DFT results

We ran GGA-PBEsol on In3GaAl3P7 (space group R3m) (+1% biaxial strain in the (0001) plane) and found that its volume is 23 Å³ per atom.